Calculated properties

HfZrO4 (P-1), Re on Hf's site, an ordered alloy / DD-RSH-CAM / nearest-neighbor Re-O distance (charge state 0): 1.95 Å / rhenium displacement from the lattice site in the 0 charge state: 0.25 Å / nearest-neighbor Re-O distance (charge state -1): 2.00 Å / rhenium displacement from the lattice site in the -1 charge state: 0.22 Å / nearest-neighbor Re-O distance (charge state -3): 2.04 Å / rhenium displacement from the lattice site in the -3 charge state: 0.65 Å
cubic Sc2O3, scandium-site rhenium, on the 8a site with 6 O neighbours at a mean 2.12 Å / HSE06 / nearest-neighbor Re-O distance (charge state +1): 2.04 Å / rhenium displacement from the lattice site in the +1 charge state: 0.00 Å / nearest-neighbor Re-O distance (charge state 0): 2.11 Å / rhenium displacement from the lattice site in the 0 charge state: 0.00 Å / nearest-neighbor Re-O distance (charge state -1): 2.16 Å / rhenium displacement from the lattice site in the -1 charge state: 0.07 Å